* ordered GaAs0.25Sb0.75 (Amm2), neutral As-on-Sb antisite defect (AsSb) (site 2 of 2), 32-atom cell, from the pure elements: PET-OMat-S (machine-learned potential) E_form -0.29 eV
* ordered PtGe0.375Si0.625 (Pm), Ga substitutional on Ge (GaGe) (next to 2 Ge and 6 Pt), 1 in 6: r2SCAN meta-GGA length of lattice vector a 5.669 Å, b-axis length 7.247 Å, cell length c 6.058 Å, mean dopant-site bond length (CN = 8) 2.688 Å, change in average atomic volume -0.384 %
* AgBiSCl2 (Cmcm), (100) surface, 8.0 Å film: GGA-PBE VBM depth below vacuum 6.05 eV
* InAlSbBi (11-20) (R3m), 9.2 Å film: GGA-PBE surface energy γ 0.35 J/m2